YCrSnO6 (Cc, monoclinic) by r²SCAN+U shifted to the HSE06 gap => static refractive index n(0) 2.46, electronic dielectric constant 6.07, index of refraction at 589 nm 3.18, long-wavelength Δn 0.124, double refraction for 589 nm light 0.530, direct absorption edge (α = 1 μm⁻¹) 1.83 eV
BaY2Te4 (Cmcm, orthorhombic) by r²SCAN+rVV10 shifted to the HSE06 gap => static refractive index n(0) 2.75, electronic dielectric constant 7.57, index of refraction at 589 nm 3.10, long-wavelength Δn 0.043, double refraction for 589 nm light 0.069, direct absorption edge (α = 1 μm⁻¹) 1.74 eV
AgHg2AlS4 (I-42m, tetragonal) by r²SCAN shifted to the HSE06 gap => static refractive index n(0) 2.53, electronic dielectric constant 6.39, index of refraction at 589 nm 2.76, long-wavelength Δn 0.004, double refraction for 589 nm light 0.048, direct absorption edge (α = 1 μm⁻¹) 1.66 eV
C24H34N4O6 (P-1, triclinic) by r²SCAN+rVV10 shifted to the HSE06 gap => static refractive index n(0) 1.70, electronic dielectric constant 2.90, index of refraction at 589 nm 1.74, long-wavelength Δn 0.316, double refraction for 589 nm light 0.359, Vd 28
RbCeGaS4 (P21/m, monoclinic) by r²SCAN+rVV10 shifted to the HSE06 gap => static refractive index n(0) 2.61, electronic dielectric constant 6.81, index of refraction at 589 nm 3.01, long-wavelength Δn 0.342, double refraction for 589 nm light 0.508, direct absorption edge (α = 1 μm⁻¹) 1.32 eV
AgCuBrCl2 (P-1) by r²SCAN+rVV10 shifted to the HSE06 gap => static refractive index n(0) 2.27, electronic dielectric constant 5.17, index of refraction at 589 nm 3.31, long-wavelength Δn 0.625, double refraction for 589 nm light 2.147, direct absorption edge (α = 1 μm⁻¹) 2.04 eV
InS (Pnnm, orthorhombic) by r²SCAN shifted to the HSE06 gap => static refractive index n(0) 2.74, electronic dielectric constant 7.51, index of refraction at 589 nm 3.06, long-wavelength Δn 0.325, double refraction for 589 nm light 0.579, direct absorption edge (α = 1 μm⁻¹) 2.55 eV
PrCo(CN)6 (P63/mmc, hexagonal) by r²SCAN shifted to the HSE06 gap => static refractive index n(0) 1.54, electronic dielectric constant 2.38, index of refraction at 589 nm 1.56, long-wavelength Δn 0.019, double refraction for 589 nm light 0.021, Vd 37
C10H18FNO3 (P21, monoclinic) by r²SCAN+rVV10 shifted to the HSE06 gap => static refractive index n(0) 1.56, electronic dielectric constant 2.44, index of refraction at 589 nm 1.57, long-wavelength Δn 0.069, double refraction for 589 nm light 0.075, Vd 65
Tl2Ca3Cl8 (C2/m, monoclinic) by r²SCAN+rVV10 shifted to the HSE06 gap => static refractive index n(0) 1.73, electronic dielectric constant 3.01, index of refraction at 589 nm 1.77, long-wavelength Δn 0.017, double refraction for 589 nm light 0.019, Vd 32
MgVF6 (P-1) by r²SCAN+U shifted to the HSE06 gap => static refractive index n(0) 1.54, electronic dielectric constant 2.37, index of refraction at 589 nm 1.56, long-wavelength Δn 0.023, double refraction for 589 nm light 0.024, Vd 35
AgCoScCl6 (P-31c) by r²SCAN+U shifted to the HSE06 gap => static refractive index n(0) 1.90, electronic dielectric constant 3.60, index of refraction at 589 nm 1.94, long-wavelength Δn 0.017, double refraction for 589 nm light 0.016, Vd 27
CaSeO3 (Pnma) by r²SCAN shifted to the HSE06 gap => static refractive index n(0) 1.82, electronic dielectric constant 3.32, index of refraction at 589 nm 1.85, long-wavelength Δn 0.144, double refraction for 589 nm light 0.154, Vd 41
FeOF (I41/a, tetragonal) by r²SCAN+U shifted to the HSE06 gap => static refractive index n(0) 1.98, electronic dielectric constant 3.92, index of refraction at 589 nm 2.06, long-wavelength Δn 0.017, double refraction for 589 nm light 0.011, Vd 16
C12H9Br3N2Zn (P-1, triclinic) by r²SCAN+rVV10 shifted to the HSE06 gap => static refractive index n(0) 1.94, electronic dielectric constant 3.78, index of refraction at 589 nm 2.10, long-wavelength Δn 0.577, double refraction for 589 nm light 0.825, direct absorption edge (α = 1 μm⁻¹) 2.83 eV
Cs3KAu2O (Immm, orthorhombic) by r²SCAN shifted to the HSE06 gap => static refractive index n(0) 1.99, electronic dielectric constant 3.96, index of refraction at 589 nm 2.19, long-wavelength Δn 0.182, double refraction for 589 nm light 0.460, direct absorption edge (α = 1 μm⁻¹) 1.93 eV
NpSb2O6 (C2/m, monoclinic) by r²SCAN+rVV10 shifted to the HSE06 gap => static refractive index n(0) 2.26, electronic dielectric constant 5.10, index of refraction at 589 nm 2.41, long-wavelength Δn 0.163, double refraction for 589 nm light 0.213, direct absorption edge (α = 1 μm⁻¹) 2.51 eV
Cu2Mg3Cl8 (C2/m, monoclinic) by r²SCAN+rVV10 shifted to the HSE06 gap => static refractive index n(0) 1.78, electronic dielectric constant 3.15, index of refraction at 589 nm 1.80, long-wavelength Δn 0.032, double refraction for 589 nm light 0.031, Vd 43
Ac2O2(O2) (C2/m, monoclinic) by r²SCAN shifted to the HSE06 gap => static refractive index n(0) 1.91, electronic dielectric constant 3.63, index of refraction at 589 nm 1.93, long-wavelength Δn 0.089, double refraction for 589 nm light 0.096, Vd 47
RbKMn2Br6 (C2/c, monoclinic) by r²SCAN+U+rVV10 shifted to the HSE06 gap => static refractive index n(0) 1.71, electronic dielectric constant 2.91, index of refraction at 589 nm 1.74, long-wavelength Δn 0.020, double refraction for 589 nm light 0.021, Vd 31
Cd4MnTe5 (I-4, tetragonal) by r²SCAN+rVV10 shifted to the HSE06 gap => static refractive index n(0) 2.65, electronic dielectric constant 7.01, index of refraction at 589 nm 3.05, long-wavelength Δn 0.001, double refraction for 589 nm light 0.010, direct absorption edge (α = 1 μm⁻¹) 1.96 eV
LiMg3(PO4)(P2O7) (Pnma, orthorhombic) by r²SCAN shifted to the HSE06 gap => static refractive index n(0) 1.57, electronic dielectric constant 2.48, index of refraction at 589 nm 1.58, long-wavelength Δn 0.001, double refraction for 589 nm light 0.001, Vd 89
C13H11Br2NO3S2 (P-1, triclinic) by r²SCAN+rVV10 shifted to the HSE06 gap => static refractive index n(0) 1.99, electronic dielectric constant 3.94, index of refraction at 589 nm 2.28, long-wavelength Δn 0.732, double refraction for 589 nm light 1.303, direct absorption edge (α = 1 μm⁻¹) 2.52 eV
LiTlPu2S4 (Cmcm, orthorhombic) by r²SCAN shifted to the HSE06 gap => static refractive index n(0) 2.49, electronic dielectric constant 6.20, index of refraction at 589 nm 2.36, long-wavelength Δn 0.208, double refraction for 589 nm light 0.137, direct absorption edge (α = 1 μm⁻¹) 1.95 eV
K2AgGa3F12 (R-3m, rhombohedral) by r²SCAN shifted to the HSE06 gap => static refractive index n(0) 1.44, electronic dielectric constant 2.07, index of refraction at 589 nm 1.45, long-wavelength Δn 0.013, double refraction for 589 nm light 0.013, Vd 88
BaGaAlO4 (C2) by r²SCAN shifted to the HSE06 gap => static refractive index n(0) 1.71, electronic dielectric constant 2.91, index of refraction at 589 nm 1.73, long-wavelength Δn 0.029, double refraction for 589 nm light 0.030, Vd 49
cubic Ce2O3 by r²SCAN+U shifted to the HSE06 gap => static refractive index n(0) 1.97, electronic dielectric constant 3.86, index of refraction at 589 nm 2.03, direct absorption edge (α = 1 μm⁻¹) 2.73 eV, calculated absorption edge offset above Eg 0.34 eV, direct absorption edge (α = 10 μm⁻¹) 2.86 eV; vs experiment: Ce2O3 (P-3m1): refractive index 2.19
Gd4Si2O7Se3 (I41/amd, tetragonal) by r²SCAN shifted to the HSE06 gap => static refractive index n(0) 2.25, electronic dielectric constant 5.05, index of refraction at 589 nm 2.34, long-wavelength Δn 0.007, double refraction for 589 nm light 0.008, Vd 18
Fr2MoOCl5 (I4mm, tetragonal) by r²SCAN+U+rVV10 shifted to the HSE06 gap => static refractive index n(0) 1.86, electronic dielectric constant 3.45, index of refraction at 589 nm 1.91, long-wavelength Δn 0.027, double refraction for 589 nm light 0.030, Vd 18
Li7NpS6 (R3, rhombohedral) by r²SCAN shifted to the HSE06 gap => static refractive index n(0) 2.25, electronic dielectric constant 5.07, index of refraction at 589 nm 2.49, long-wavelength Δn 0.064, double refraction for 589 nm light 0.262, direct absorption edge (α = 1 μm⁻¹) 2.02 eV
NiV2O6 (C2/m) by r²SCAN+U shifted to the HSE06 gap => static refractive index n(0) 2.34, electronic dielectric constant 5.46, index of refraction at 589 nm 2.45, long-wavelength Δn 0.256, double refraction for 589 nm light 0.300, Vd 16
ordered Sr2.5Ca0.5Sb2 (C2/m, monoclinic) by r²SCAN+rVV10 shifted to the HSE06 gap => static refractive index n(0) 2.99, electronic dielectric constant 8.95, index of refraction at 589 nm 3.57, long-wavelength Δn 0.245, double refraction for 589 nm light 0.404, direct absorption edge (α = 1 μm⁻¹) 0.77 eV